Simulation summary

formula & space group & system & method & shear modulus G [GPa] & Young modulus [GPa] \\
\hline
C3Mo2Ti & P63/mmc & - & r2SCAN & 228.8 & 558 \\
HfVC & P4/nmm & - & r2SCAN & 139 & 337 \\
Ta2CoB2 & P4/mbm & no spin & PBE & 161 & 406 \\
BaBiLi & P63/mmc & - & r2SCAN+rVV10 & 24 & 57 \\
CoGe3Ni3Sb & Pm & - & r2SCAN & 52 & 137 \\
C4GaMo2V3 & P-6m2 & - & r2SCAN & 153 & 385 \\
CoGe3La & I4mm & - & r2SCAN & 59.4 & 149 \\
perovskite bismuth indate & Pna21 & - & r2SCAN & 48 & 125 \\